Simulation summary

structural model 2 of the Si(001)/SiO2 interface, Si dangling bond (backed by three Si, a centre of the Pb family) near the interface, 1.1 Å from interface 1 on the Si side
functional: TASK
remark: one site in one model; shallow levels aren't counted
stable charge state q for EF = EV (Si): 0.00 e
stable charge state with the Fermi level at the conduction band minimum of Si: -1 e